First-principles data

La-doped tetragonal (P42/nmc) HfO<sub>2</sub> with La on 6.25% of cation sites and compensating vacancies on 1.56% of O sites (epitaxially strained to the (001) plane of the polar phase at -1% biaxial strain, in its own lowest-energy orientation, single Hf<sub>30</sub>La<sub>2</sub>O<sub>63</sub> SQS) was studied in DFT (LDA) (remark: not checked against measurements; the tetragonal cell is distorted, and is tetragonal only on average), where its short lattice constant of the pseudocubic cell equals 4.953 Å, its b<sub>pc</sub> (a<sub>pc</sub> ≤ b<sub>pc</sub> ≤ c<sub>pc</sub>) equals 5.095 Å and its length of the longest pseudocubic cell edge equals 5.159 Å.